Calculated properties

TaW3 (Immm), +1% biaxial strain in the (001) plane
functional: r2SCAN meta-GGA
longest distance from Ta to its first shell of neighbours: 2.794 Å
strain normal to the (001) plane: -0.900 %

TaPd2 (Cmcm)
functional: DFT (PBEsol)
longest distance from Ta to its first shell of neighbours: 2.815 Å

Co4ZrTaSi4 (cobalt zirconium tantalum silicide) (Cmmm), -0.8% biaxial strain in the (001) plane
functional: r2SCAN meta-GGA
longest distance from Ta to its first shell of neighbours: 2.997 Å
strain normal to the (001) plane: 0.468 %

InTaO4 (indium tantalum oxide) (Cmmm), +1% uniaxial strain along [100]
functional: r2SCAN meta-GGA
longest distance from Ta to its first shell of neighbours: 2.020 Å
mean transverse strain: -0.163 %

TaRh2 (Cmmm), +0.8% biaxial strain in the (001) plane
functional: r2SCAN meta-GGA
longest distance from Ta to its first shell of neighbours: 3.048 Å
strain normal to the (001) plane: -0.804 %

Ta2V3 (Fmmm), at 12 GPa
functional: r2SCAN meta-GGA
longest distance from Ta to its first shell of neighbours: 3.286 Å
change in volume: -5.437 %

HfTaNbC3 (hafnium tantalum niobium carbide) (Imm2), -1% uniaxial strain along [100]
functional: r2SCAN meta-GGA
longest distance from Ta to its first shell of neighbours: 2.265 Å
mean transverse strain: 0.218 %

Ta2O5 (tantalum oxide) (Cmmm), at 9 GPa
functional: HSE06 hybrid DFT
longest distance from Ta to its first shell of neighbours: 2.172 Å
change in volume: -3.417 %

GaTaO4 (Cmmm), +1% uniaxial strain along [100]
functional: r2SCAN meta-GGA
longest distance from Ta to its first shell of neighbours: 1.992 Å
mean transverse strain: -0.106 %